According to DFT (r2SCAN), Zn on C's site in Ti2CN in I41/amd (an ordered alloy) (remark: not checked against measurements) has a dissolution energy of Zn with bulk Zn and diamond as reference states of 5.10 eV.